Simulation summary

Carbon at an interstitial site in alpha-quartz silicon dioxide (charge -1, spin 1/2, about C1 symmetry, nucleus: O with 2 Si at 1.62 to 1.63 Å, 2.76 Å from the atom with the most spin) was studied in r²SCAN on HSE06 geometries, where its quadrupole coupling eQVzz/h of ¹⁷O equals -4.81 MHz and its net spin on the atom (in its Voronoi cell) equals 0.014 electrons. A fluorine-on-oxygen substitution adjacent to an oxygen vacancy in monoclinic hafnia (charge -2, spin 1/2, on the O site with 4 Hf at a mean 2.20 Å and the O site with 3 Hf at a mean 2.08 Å, about C1 symmetry, nucleus: O with 4 Hf at 2.08 to 2.26 Å, 2.13 Å from the atom with the most spin) was studied in r²SCAN on HSE06 geometries, where its quadrupole coupling eQVzz/h of ¹⁷O equals -0.98 MHz and its net spin on the atom (in its Voronoi cell) equals 0.071 electrons.